formula; symmetry; theory; magnetisation with non-collinear order allowed [T]; net magnetisation per magnetic atom with non-collinear spins allowed [Bohr magnetons]
K₂NaFe₃O₆; Cmc2₁, no. 36; r²SCAN+U; 0.00; 0.00
Mn2PN3; Cmc21; DFT (r2SCAN); 0.00; 0.00